Calculated properties

1. HBr on an aminated monoclinic HfO<sub>2</sub>(001) slab with 3.8 bridging NH<sub>2</sub> and 3.8 bridging OH per nm², molecular adsorbate, areal density 0.95 nm⁻²: r²SCAN+rVV10 (remark: the surface is metastable, as it has a lower form; at best metastable, as a reacted form is lower in r2SCAN+rVV10) E<sub>def</sub>,surf 0.02 eV, adsorbate contribution to the deformation energy 0.00 eV, adsorbate-surface interaction energy E<sub>int</sub> at the adsorbed geometry -0.42 eV, nonlocal correlation contribution to the adsorption energy (dispersion) -0.19 eV, adsorption-induced change in zero-point energy 0.04 eV, highest harmonic wavenumber of the adsorbate 2588 1/cm